Q: What does HSE06 hybrid DFT give for Au on Al's site in wurtzite AlN in P63mc?
A: The 0–0 transition energy for electron capture starting from charge state -1 is 2.84 eV, the Franck–Condon shift for electron capture at charge -1 is 0.72 eV, the avg. phonon energy (e⁻ capture at q = -1) is 74 meV, the lower bound on the electron–phonon coupling strength (Huang–Rhys S) for electron capture at defect charge -1 is 9.7, the classical barrier height E$_{b}$ for radiationless electron capture at defect charge -1 is 1.57 eV and the E$_{em}$ (radiative e⁻ capture, initial charge -1) is 2.12 eV.

Task: estimate the GGA-PBEsol result for the band of the torsion of OH bonded to Si (the higher in wavenumber of 2 such; one mode per cell) at the reacting site after the step O-Hf(C5H5)(NMe2)2* → O-HfH(C5H5)(NMe2)* + MeN=CH2 (earlier: HfCp(NMe2)3 binds at O-H and loses NMe2 as HNMe2) on SiO$_{2}$(101) (α-cristobalite, 4.9 single silanols/nm²) (simulation cell of 1.6 nm²) (remark: not checked against measurements; the product may have lower forms; less sure, as it couples to atoms that were held; rough, from few k-points).
Answer: IR band intensity per simulation cell (sum over both field directions parallel to the surface) 3.0 km/mol

Task: estimate the r²SCAN with HSE06 band edges result for $\mathrm{Si_{i}}$ in orthorhombic tritantalum pentanitride (remark: a further charge may be stable; a lower state may be missing).
Answer: most positive stable charge state 4 e and lowest stable charge state q 0.00 e

Task: estimate the ωB97X-D3(BJ) result for gaseous W(CO)4⁻ (doublet, anion of: tetracarbonyltungsten).
Answer: Hirshfeld charge on W -0.04 e, min. signed Hirshfeld charge on one CO ligand -0.25 e, maximum Hirshfeld partial charge among the CO ligands -0.23 e, unpaired spin population on tungsten from Hirshfeld analysis 0.56, lowest net spin N$_{α}$ − N$_{β}$ on one CO ligand (Hirshfeld partitioning) -0.02 and Hirshfeld spin pop. per CO ligand (max) 0.24

Task: estimate the r2SCAN meta-GGA result for gallium-doped 4H-SiC (P6_3mc) with [Ga_Si] = 7.6×10²⁰ cm⁻³ (1.56% of that sublattice) (periodically repeated neutral dopants, h site coordinated by 4 C, r2SCAN lattice constants of the pristine host, site symmetry 3m, no SOC) (remark: not checked against measurements; another form is close in energy, and other methods may prefer it).
Answer: valence band maximum relative to the Fermi level 0.115 eV and distance of the Fermi level below the bottom of the conduction band 2.679 eV

Q: What does rev-vdW-DF2 give for the reaction SiH4* → SiH3* + H* on Ni/Si-terminated NiSi(111) precovered with 1.9 (Cp) per nm² (A = 1.54 nm²) (remark: not checked against measurements)?
A: The energy of reaction with all species adsorbed separately is -1.22 eV.

Task: estimate the B2GP-PLYP-D3(BJ)//ωB97X-D3(BJ) result for gaseous RuF(NH2) (name: amidofluororuthenium).
Answer: electronic energy difference (triplet minus quintet) 0.49 eV

Task: estimate the r2SCAN meta-GGA result for Ag impurity at a Σ19 [1$\bar{1}$0](331) symmetric tilt GB in fcc Cu (solute swapped for a Cu atom 1.8 Å from the plane of the boundary, one per 1.11 nm² of boundary area) (remark: this method missed its lab check).
Answer: ΔE$_{seg}$ (bulk Cu substitutional reference, negative = exothermic segregation) -0.08 eV

Q: What does RPBE//r²SCAN+rVV10 give for the reaction SiPh(OMe)3 → SiPh(OMe)2* + OMe* (SiPh(OMe)3 = trimethoxy(phenyl)silane) on bare TiN(100) slab (supercell area of 1.16 nm²) (remark: r2SCAN+rVV10 missed its lab check on barriers; crowded by its periodic images)?
A: The energy barrier with respect to the adsorbed state is 0.70 eV and the ΔE$_{TS}$ (vs. separated reactants) is 1.54 eV.

Task: estimate the LAK on r²SCAN geometries result for a Ga atom (bonded to 6 O at 1.88 to 2.32 Å) in amorphous In-Ga oxide (In:Ga = 1:2) (defect-free, quenched sample 2) (remark: such values missed their lab check; a learned potential made the glass).
Answer: gallium-71 quadrupolar coupling C_Q 26.6 MHz

Q: What does r2SCAN meta-GGA give for the $\mathrm{H_{i}}$–$\mathrm{O_{i}}$ complex in monoclinic hafnium dioxide (charge -1, C1 symmetry, local vibrational mode: the highest of 3, mainly a stretch of O-H)?
A: The harmonic wavenumber is 3650 cm-1, the harmonic frequency with the defect's H replaced by D is 2655 cm-1 and the ¹⁸O-labelled mode wavenumber in the harmonic approximation (label replacing the ¹⁶O of the defect) is 3638 cm-1.

Task: estimate the LC-ωPBE-D3(BJ)/SMD//B3LYP-D4 result for the aqueous-phase reaction between H$_{2}$O and SiH$_{3}$(GeH$_{3}$) forming SiH$_{2}$(OH)(GeH$_{3}$) and H$_{2}$ (in pure water, 1 M undissociated molecules, continuum solvation only) (remark: checked against only a few measurements).
Answer: Gibbs free energy of reaction at 25 °C -45.7 kJ mol⁻¹

Task: estimate the r²SCAN+rVV10 result for a pseudomorphic Mg film on Nb(100) (film thickness 1 ML).
Answer: electronic work function (EWF) 3.40 eV, shortest adlayer–Nb(substrate) interatomic distance, first adlayer 3.00 angstrom, Bader atomic charge averaged over the first layer 1.13 e and absolute Hirshfeld spin moment per atom of the top layer 0.00 Bohr magnetons

Task: estimate the r²SCAN + Kubo-Greenwood on PBEsol geometries result for C randomly substituted for N in cubic zirconium mononitride in Fm$\bar{3}$m (12.0 defects per 100 lattice sites, i.e. 24% of the N sublattice, static lattice, directionally averaged) (remark: not checked against measurements).
Answer: ρ$_{0}$ 7.4 micro-ohm cm and specific residual resistivity of the defects ρ$_{0}$/c 0.62 μΩ cm per % of sites

Task: estimate the LAK ΔSCF on r²SCAN geometries result for a Ga atom (neighbours O at 1.83, 1.86, 1.91, 1.94 and 2.19 Å; nearest metal Ga at 2.86 Å) in a-In–Ga–Zn–O with cation ratio In:Ga:Zn = 2:2:1 (no defects, quench #4) (remark: not checked against measurements; a learned potential made the glass).
Answer: Ga 2p core-level binding energy shift relative to the Ga average in the defect-free film -0.18 eV

Q: What does r²SCAN+rVV10 give for Ti(NMe2)4 adsorbed on bare Ge(100), with buckled dimers (p(2×2)) (adsorbed without dissociation, 0.78/nm²) (remark: this method missed its lab check)?
A: The adsorbate binding energy E$_{b}$ (more negative = stronger binding) is -2.26 eV.

Q: What does rev-vdW-DF2 give for the reaction Rh(MeCp)* → Rh(cyclo[C(CH2)CHCHCHCH])* + H* on Rh(111) (remark: this method puts whole depositions too far uphill)?
A: The energy of reaction with all species adsorbed separately is -0.25 eV.

Q: What does HSE06 + transition-state theory with r²SCAN prefactors give for interstitial H in amorphous InGaZnO4 (168-atom sample no. 6) (remark: a learned potential made the glass; the activation energy is too high, to judge by measurements)?
A: The log10 of the defect diffusivity in cm²/s, charge +1, 100 °C is -19.9, the log10 of the defect diffusivity in cm²/s, charge +1, 200 °C is -16.0, the log10 of the defect diffusivity in cm²/s, charge +1, 300 °C is -13.5 and the log10 of the defect diffusivity in cm²/s, charge +1, 400 °C is -11.7.

Q: What does HSE06 hybrid DFT give for $\mathrm{As_{O}}$ in alpha-aluminium oxide (charge 0, spin 1/2, about C2 symmetry, nucleus: Al with 5 O at 1.78 to 2.18 Å, 2.28 Å from the atom with the most spin, mean of 2 alike) (remark: the isotropic part lacks core polarization)?
A: The ²⁷Al Fermi contact coupling A$_{iso}$ is 69.5 MHz and the b(²⁷Al) = (A$_{∥}$ − A$_{iso}$)/2 is 6.70 MHz.

Task: estimate the DD-PBE0 result for amorphous indium gallium zinc oxide (In:Ga:Zn = 2:3:1 in atomic ratio) with interstitial oxygen (at a site where it rests at charge 0 as a peroxide ion, with O bonded to Ga at 1.91 Å, In at 2.13 Å, and O bonded to Zn at 2.05 Å, In at 2.25 Å, In at 2.62 Å, Fermi level at the conduction band minimum, against ½O2) (remark: a learned potential made the glass; not checked against measurements, and a related check on crystals missed; a single hole may be bound too weakly; one site in one model).
Answer: E$_{form}$, charge state -1 -0.05 eV

Task: estimate the DD-PBE0 on HSE06 geometries result for $\mathrm{P_{Si}}$ in sinoite (disilicon dinitride oxide) (charge -2, spin 1/2, about C1 symmetry, nucleus: P with 1 O at 1.63 Å and 1 N at 1.76 Å, part of the defect and with the most spin) (remark: this charge is never the stable one).
Answer: N↑ − N↓ in the atom's Voronoi cell 0.665 electrons

Q: What does rev-vdW-DF2 give for CHCHCC(ads) → C$_{2}$H$_{2}$(ads) + C2(ads) on mixed-terminated (Al/Ir) IrAl(110) (remark: not checked against measurements)?
A: The energy of reaction with all species adsorbed separately is -0.18 eV.

Q: What does r²SCAN-D4/SMD//B3LYP-D4 give for Si–Si bond cleavage in the silicon cluster model SiH(SiH$_{3}$)$_{2}$-SiH$_{3}$ by HF with HCl in aqueous solution (direct mechanism with no adduct intermediate, 3 additional explicit waters, preformed etchant complex at 1 mol/L) (remark: this method missed its lab check)?
A: The maximum Gibbs energy rise from the reactants or any minimum to a later transition state at 25 °C is 131.5 kJ mol⁻¹ and the log10 of the per-bond transition state theory rate in s⁻¹ at 25 °C with 1 M preformed etchant complex is -10.2.

Task: estimate the scalar-relativistic CCSD(T) result for a pair of neutral Na and Cr atoms in vacuum (lowest electronic state found, unrestricted calculation) (remark: unlike r2SCAN's).
Answer: net number of unpaired spins at a separation of 0.5 Å 1, net number of unpaired spins at a separation of 0.6 Å 1 and net number of unpaired spins at a separation of 0.7 Å 1

Task: estimate the r²SCAN+rVV10 result for the reaction TaCl5 → TaCl4* + Cl* (dissociative adsorption) on bare W(110) facet (surface supercell of 1.13 nm²).
Answer: ZPE correction to the reaction energy, separated reactants → product 0.02 eV

Task: estimate the PBEsol on HSE06 geometries result for the model's 42 As atoms bonded to two Ga and two In in the In0.5Ga0.5As in a stack of Al$_{2}$O$_{3}$ on (110) In$_{0.5}$Ga$_{0.5}$As (remark: atoms' shifts narrowly missed their lab check; one small model of the interface; the alloy is an ordered stand-in).
Answer: mean initial-state As 3d core-level shift (CLS), referenced to the average BE inside the In$_{0.5}$Ga$_{0.5}$As 0.01 eV, minimum initial-state As 3d core-level shift relative to the mean line inside the In$_{0.5}$Ga$_{0.5}$As -0.16 eV and highest initial-state contribution to the As 3d XPS shift from the mean line inside the In$_{0.5}$Ga$_{0.5}$As 0.10 eV

Task: estimate the r²SCAN+rVV10//rev-vdW-DF2 result for PF$_{2}$* dissociation to PF* + F* on the NiAl(110) surface exposing both Al and Ni (remark: not checked against measurements).
Answer: energy of reaction with all species adsorbed separately -0.71 eV

Q: What does r2SCAN meta-GGA give for nitrogen incorporated in place of oxygen in an amorphous Ga-Zn-O network (Ga-to-Zn ratio of 2 to 1) (site: O, original coordination: 2 Ga (1.85, 2.03 Å) + 2 Zn (2.12, 2.15 Å), Fermi level: CBM, reference states: ½N$_{2}$ and ½O$_{2}$) (remark: a learned potential made the glass; not checked against measurements, and a related check on crystals missed; one site in one model)?
A: The E$_{form}$, charge state -1 is 3.51 eV.

Q: What does HSE06 hybrid DFT give for the F_O defect in a-In-Ga-Zn-O with a cation ratio of In:Ga:Zn = 1:3:6 (O site, originally CN = 4 with r(O–Zn) = 1.93, 1.98, 2.00, 2.11 Å) (remark: a learned potential made the glass; not checked against measurements; one site in one model)?
A: The O vacancy filling energy relative to ½F$_{2}$ (q = 0 empty, q = +1 filled, E$_{F}$ at the CBM, negative if exothermic) is -4.21 eV and the O vacancy filling energy relative to ½F$_{2}$ (q = +2 empty, q = +1 filled, E$_{F}$ at the CBM, negative if exothermic) is -5.36 eV.

Q: What does r²SCAN+rVV10 give for (La,Ga):Hf$_{0.5}$Zr$_{0.5}$O$_{2}$, tetragonal P42/nmc, 3.12% La plus 3.12% Ga cation-site substitution with compensating vacancies on 1.56% of O sites (stress-free, Hf$_{15}$Zr$_{15}$LaGaO$_{63}$ SQS supercell, one configuration) (remark: not checked against measurements)?
A: The smallest pseudocubic lattice constant is 5.079 angstrom, the intermediate pseudocubic lattice constant is 5.090 angstrom and the longest edge of the pseudocubic cell is 5.187 angstrom.

Q: What does vdW-DF2 give for MeSH adsorbed on bare Ir(111) (adsorbed without dissociation, 0.98/nm²) (remark: the same calculation in r2SCAN+rVV10 missed its lab check)?
A: The adsorbate binding energy E$_{b}$ (more negative = stronger binding) is -0.96 eV.

Q: What does HSE06 hybrid DFT give for $\mathrm{Br_{Se}}$ in 2H-tungsten(IV) selenide (remark: not converged with the cell's size; this method missed its lab check)?
A: The charge-state transition level (+1/0) referenced to the VBM is 1.23 eV and the charge-state transition level (+1/0) under the CBM is 0.28 eV.